Computed values

DFT-r2SCAN predicts that Rh in Fm-3m has an electronic density of states near the Fermi level (within about 0.4 eV) of 1.369 states/eV per atom.

DFT-PBEsol gives the (100) chromium monoboride surface in #63 (7.2 Å film) an E_surf of 4.58 J/m2.